{"compound": "TmPdAl", "space_group": "Pnma", "method": "r2SCAN meta-GGA", "volume [Å³ per atom]": 19.1}
{"compound": "BaSr2IrO6", "space_group": "P21/c", "method": "r2SCAN meta-GGA", "mean Bader charge (Ba) [e]": 1.56, "mean Bader charge (Sr) [e]": 1.62, "mean Bader charge (Ir) [e]": 2.30, "mean Bader charge (O) [e]": -1.18}
{"compound": "Ti₈V₂Fe", "space_group": "C2/m", "method": "r2SCAN meta-GGA", "volume [Å³ per atom]": 16.4}
{"compound": "dicalcium ferrite (Ca₂Fe₂O₅)", "space_group": "Ima2", "method": "r²SCAN+U", "electron effective mass [electron masses]": 15.00}
{"compound": "SrNiSn₂", "space_group": "Cmcm", "method": "r2SCAN meta-GGA", "permittivity at 633 nm (ε1)": 0.76, "permittivity at 633 nm (ε2)": 12}
{"compound": "HfFePt₂", "space_group": "P4/mmm", "method": "r2SCAN meta-GGA", "mean Bader basin volume (Hf) [Å³]": 11.8, "mean Bader basin volume (Fe) [Å³]": 11.7, "mean Bader basin volume (Pt) [Å³]": 19.1}
{"compound": "Ti2Pd3Cu3", "space_group": "R32", "method": "r2SCAN meta-GGA", "absorption of a small sphere in water (400 to 700 nm) [μm²/μm³]": 10, "absorption of a small sphere in water (700 to 1350 nm) [μm²/μm³]": 2.6}
{"compound": "Sr₃PdAg", "space_group": "P2₁/c", "method": "r2SCAN meta-GGA", "nearest neighbours (Ag–Ag) [Å]": 2.82, "nearest neighbours (Pd–Pd) [Å]": 2.87, "nearest neighbours (Sr–Pd) [Å]": 3.13, "nearest neighbours (Sr–Ag) [Å]": 3.16}
{"compound": "WMo3Te6Se2", "space_group": "P3m1", "method": "r²SCAN+rVV10", "electron effective mass [electron masses]": 0.68}
{"compound": "CsYAuTe₃", "space_group": "Cmcm", "method": "r²SCAN+rVV10", "width of hyperbolic range [eV]": 0.54, "mean interband ε2 from 800 to 2500 nm": 6.3}
{"compound": "Pd₁₃Se₂", "space_group": "P-1", "method": "r2SCAN meta-GGA", "resistivity times mean free path along worst axis [×10⁻¹⁶ Ω m²]": 19.5}
{"compound": "CrAl₃", "space_group": "Pm-3m", "method": "r2SCAN meta-GGA", "interband ε2 (3 eV)": 15, "interband ε2 (5 eV)": 15}
{"compound": "AlAm₂TaO₆", "space_group": "I4/m", "method": "r²SCAN shifted to the HSE06 gap", "refractive index at 589 nm (across c)": 3.02, "refractive index at 589 nm (along c)": 3.23}
{"compound": "KLiCeO₃", "space_group": "P2₁/m", "method": "r2SCAN meta-GGA", "distance to the next valence band [eV]": 0.00}
{"compound": "Ti₃Pd₄Sn", "space_group": "Pmma", "method": "r2SCAN meta-GGA", "computed band gap with spin-orbit coupling [eV]": 0.00}
{"compound": "La₆PdGa₂", "space_group": "P-62m", "method": "r2SCAN meta-GGA", "volume [Å³ per atom]": 29.7}